Calculated properties

compound	case	theory	remark	IR intensity per cell with the field normal to the surface [km/mol]
Si(001)-2×1 with adsorbed H on all spectator sites	band of the symmetric Si-H stretch of SiH3 bonded to Ge (one mode per cell) at the reacting site after the step SiH4(g) → SiH3* + H* (at the two atoms of one dimer (bare Ge and bare Ge)), 2.4 nm² cell	rev-vdW-DF2	not checked against measurements; the product may have lower forms	27